First-principles data

[r²SCAN] AuFeZr2 (P4/mmm): ⟨q_Bader⟩(Zr) = 1.36 e, ⟨q_Bader⟩(Fe) = -1.20 e, ⟨q_Bader⟩(Au) = -1.52 e
[r²SCAN] InScNa2Se4 (P2/m): 3d-projected electron count per Sc site in the occupied bands = 1.5, 5s-projected electron count per In site in the occupied bands = 1.0, band center ε_5s − E_VBM of occupied In states = -5.58 eV, 5p-projected electron count per In site in the occupied bands = 1.6, 4p-projected electron count per Se site in the occupied bands = 4.9, band center ε_4p − E_VBM of occupied Se states = -1.76 eV
[r²SCAN+U] Cu3O2H2F4 (P2_1/c): V_zz at the O nucleus = 7.91 ×10²¹ V/m², (V_xx − V_yy)/V_zz at the O site = 0.21, O quadrupolar coupling magnitude = 4.89 MHz, highest ν_NQR(O) = 1.46 MHz, V_zz at the H nucleus = 3.38 ×10²¹ V/m², (V_xx − V_yy)/V_zz at the H site = 0.02
[r²SCAN] MgTa2N3 (P63/mcm): imaginary part of the dielectric constant due to interband transitions at 3 eV = 12, imaginary part of the dielectric constant due to interband transitions at 5 eV = 7.3
[r²SCAN+rVV10] C10H12F6NO2P (P-1): NN H–O separation = 0.97 Å, NN C–H separation = 1.08 Å, NN C–N separation = 1.33 Å, NN C–O separation = 1.34 Å, smallest carbon–carbon separation d_min = 1.37 Å, NN P–F separation = 1.61 Å
[r²SCAN+rVV10] CdTl2I2F2 (I4/mmm): V/N = 26.3 Å^3/atom
[r²SCAN+rVV10] CeSbTe (P4/nmm): ⟨q_Bader⟩(Ce) = 1.60 e, ⟨q_Bader⟩(Sb) = -0.52 e, ⟨q_Bader⟩(Te) = -1.08 e
[r²SCAN+rVV10] C2H2F5N3S (P2_1/c): electron effective mass = 2.00 m_0
[r²SCAN+rVV10] Tl2RbGeS3 (C2/m): band center ε_4s − E_VBM of occupied Ge states = -9.50 eV, 4p-projected electron count per Ge site in the occupied bands = 2.3, 3p-projected electron count per S site in the occupied bands = 4.7, band center ε_3p − E_VBM of occupied S states = -2.07 eV
[r²SCAN] SnHfRh2 (I4/mmm): ΔH_f = -0.84 eV atom⁻¹
[r²SCAN+rVV10] KTlReCl6 (P-31c): absolute value of the spin moment μ_S at the Re site (SOC included) = 1.77 μ_B
[r²SCAN] Rh4ZrHf2Si4 (Immm): V/N = 15.4 Å^3/atom
[r²SCAN] Cu6YO8 (Fm-3m): electronic DOS at the Fermi energy = 0.087 per eV per atom
[r²SCAN] GaTcLi2H6 (Cm): electron effective mass = 1.80 m_0
[r²SCAN] Co4FeTi (F-43m): G = 82.7 GPa, Young's modulus = 216 GPa, Poisson ratio (ν) = 0.31, D_calc = 7.84 g/cc, bulk modulus = 189 GPa, universal anisotropic index = 1.1
[r²SCAN] HfMnSr2S5 (Cmc2_1): V/N = 23.2 Å^3/atom
[r²SCAN] Al2AuSc (P4/mmm): mean Bader basin volume V_Bader of Sc = 10.9 Å³, mean Bader basin volume V_Bader of Au = 27.8 Å³, mean Bader basin volume V_Bader of Al = 15.1 Å³
[r²SCAN] In3ZnSc2 (Fmmm): 5p-projected electron count per In site in the occupied bands = 2.6, centroid of the occupied In 5p PDOS (E_F = 0) = -3.12 eV
[r²SCAN+rVV10] La6Ge3I5 (C2/m): R(450 nm) = 28 %, R(550 nm) = 27 %, R(633 nm) = 26 %, R(650 nm) = 26 %
[r²SCAN+rVV10] Sn4Sb2TeSe (Fmm2): 5s-projected electron count per Sn site in the occupied bands = 1.7, centroid of the occupied Sn 5s PDOS (E_F = 0) = -6.68 eV, 5p-projected electron count per Sn site in the occupied bands = 2.1, 5s-projected electron count per Sb site in the occupied bands = 1.7, centroid of the occupied Sb 5s PDOS (E_F = 0) = -9.30 eV, 5p-projected electron count per Sb site in the occupied bands = 3.4
[r²SCAN] Zr2Zn2Sn (Cmmm): B_0 = 113 GPa
[r²SCAN+rVV10 shifted to the HSE06 gap] C14H20CoSi2 (P2_1): theoretical absorption threshold measured from the band-gap energy = 1.95 eV, optical absorption edge at 10 μm⁻¹ (direct transitions only) = 4.80 eV, absorption coefficient at 589 nm from direct transitions = 0.00 per μm, limiting efficiency of a 0.5-micrometre-thick solar cell based on the direct absorption spectrum = 1.9 %
[r²SCAN] Zn6MgY5 (Immm): ⟨ε_2^inter⟩ (800–2500 nm) = 29
[r²SCAN+rVV10] LiGeVTe3 (P2_1/m): theoretical energy band gap = 0.27 eV